Formula & Symmetry & Method & Magnetic moment [μB/atom] \\
\hline
MnCaP2 & Amm2 & r2SCAN & 0.0 \\